Simulation summary

We ran r2SCAN meta-GGA on V7In (I4/mmm) and found that its shear elastic modulus is 70 GPa and its Young's modulus (Y) is 178 GPa.
When NaBS2 (R-3c) is calculated with r2SCAN+rVV10, the shear elastic modulus is 8 GPa and the Young's modulus (Y) is 21 GPa.